With r2SCAN + Boltzmann transport with a constant mean free path, we obtain for Y3SnC (Pm-3m) (r2SCAN structure) (remark: this method missed its lab check) an apparent Hall density at T = 295 K based on the magnitude of the average RH of 0.906 ×10²² cm⁻³ and a μH(295 K) per nm of mean free path of 3.05 cm2/V·s. With LAK + Boltzmann transport with a constant mean free path, we obtain for cubic Al₂PdLi (Fm3̄m) (r2SCAN structure) (remark: the same calculation in r2SCAN missed its lab check) an apparent Hall density at T = 295 K based on the magnitude of the average RH of 2.67 ×10²² cm⁻³ and a μH(295 K) per nm of mean free path of 2.16 cm2/V·s.